{"compound": "CrFeZnIn", "space_group": "P4mm", "system": "on the lattice of CrFeZnAl", "method": "DFT (PBE)", "average nearest-neighbor distance [Å]": 2.547, "average distance from the In site to its 14 nearest neighbors [Å]": 2.809}
{"compound": "Mg₂ZnO₃", "space_group": "Immm, No. 71", "system": "+1.5% biaxial strain in the (001) plane", "method": "DFT (PBEsol)", "remark": "without LO-TO splitting", "highest-frequency Γ mode without LO–TO splitting [cm^-1]": 480}
{"compound": "InCrO₃", "space_group": "R3c, No. 161", "method": "DFT (PBE)", "calculated energy gap [eV]": 0.88}
{"compound": "Hf3Zr2B4N", "space_group": "R3m", "system": "on the lattice of Hf3Zr2C4N", "method": "DFT (PBEsol)", "electronic DOS in a window of about ±0.2 eV centered on the Fermi energy [states/eV per atom]": 0.346}
{"compound": "ordered HgCaAs₀.₅Sb₀.₅", "space_group": "P4mm, No. 99", "method": "rSCAN", "electronic DOS in a window of about ±0.2 eV centered on the Fermi energy [states/eV per atom]": 0.158}
{"compound": "Pb₂TiSnO₆", "space_group": "Amm2, No. 38", "method": "DFT (PBEsol)", "cell length a [Å]": 3.995, "lattice constant b [Å]": 7.966, "c-axis lattice parameter [Å]": 8.236, "D_calc [g/cc]": 8.578, "average nearest-neighbor distance [Å]": 2.045}
{"compound": "FeCoNi₂", "space_group": "Pmm2, No. 25", "system": "-1.2% biaxial strain in the (100) plane", "method": "DFT (PBEsol)", "cell volume per atom [Å^3/atom]": 10.5}
{"compound": "La4N2O3", "space_group": "P-6m2", "system": "at 4.5 GPa", "method": "DFT (PBE)", "volumetric change [%]": -3.877}
{"compound": "YSc₂N₃", "space_group": "P3̄m1, No. 164", "method": "PET-MAD-S 1.6 (machine-learned potential)", "cell volume per atom [Å^3/atom]": 12.4}
{"compound": "PbSnCTe", "space_group": "R3m, No. 160", "method": "rev-vdW-DF2", "electronic DOS in a window of about ±0.2 eV centered on the Fermi energy [states/eV per atom]": 0.343}
{"compound": "Ag₂Cu₂PCl", "space_group": "P4mm, No. 99", "method": "DFT-LDA", "cell volume per atom [Å^3/atom]": 15.8}
{"compound": "CoCu", "space_group": "C2/m, No. 12", "system": "C2/m order", "method": "r2SCAN meta-GGA", "magnetization M [μ_B/atom]": 0.90}